Calculated properties

formula  symmetry  system  method  remark  result
AgNaS  Cmme  -  DFT-PBEsol  -  volume per atom 23.5 Å3/atom
WLuN3  P21/m  -  DFT-PBEsol  -  directional harmonic mean hole mass ⟨1/mh*⟩⁻¹ 0.692 m0; modulus of rigidity (Hill average) 44.91 GPa; modulus of elasticity (Hill average) 114.8 GPa; ν (Hill average) 0.278; longitudinal acoustic velocity (polycrystalline average) 4.003 km s⁻¹
In3B3As2Sb4  P3m1  -  DFT-PBEsol  -  volume per atom 22.6 Å3/atom
MgPb2Se3  P-3m1  -  DFT-PBEsol  -  D_calc 7.268 g/cc; ⟨dNN⟩ 2.907 Å; unit cell dimension a 4.157 Å; c-axis length 10.31 Å; mean bond length between the Mg site and its 6 nearest neighbours 2.797 Å
ZnN6  P21/c  +1% biaxial strain in the (100) plane  r2SCAN+rVV10  -  elastic strain energy 0.350 meV/atom; average of the two in-plane principal stresses (tension taken as positive) 0.393 GPa
SrMgAg  P4/nmm  on the lattice of SrMgZn  rev-vdW-DF2  -  mean density of states in a window of roughly ±0.2 eV centred on EF 0.658 states/eV per atom
Li2TiCrS4  P2/m  -  MACE-MPA-0 (machine-learned potential)  -  formation energy -1.18 eV/atom
NiSe6IBr  P1  -  vdW-DF  -  formation energy -0.17 eV/atom
Nb3Ta2Mo2  R-3m  -  DFT-PBEsol  -  calculated electronic band gap 0.00 eV
PtRuW2  I4/mmm  -  DFT-PBEsol  -  bulk modulus B0 334 GPa
BaCaSnBi  Pmmm  -  rev-vdW-DF2  -  formation energy -0.66 eV/atom
InAg2MgBa  I-4m2  -  DFT (r2SCAN)  -  bulk resistivity at room temperature 22.1 μΩ·cm
anti-ThCr2Si2-type BiGd2O2  -  -0.5% uniaxial strain along [001]  DFT (r2SCAN)  -  calculated electronic band gap 0.00 eV
Zn2HgSeTe2  Imm2  -  PET-MAD-S 1.6+D3(BJ) (machine-learned potential)  -  lowest zone-center optical phonon frequency (negative if imaginary) 31.64 1/cm
Ba3SiSe4O  R3m  -  DFT (LDA)  -  formation energy -1.96 eV/atom
AlGa3P4  P3m1  -  DFT (LDA)  without LO-TO splitting  highest optical phonon frequency at Γ 450 1/cm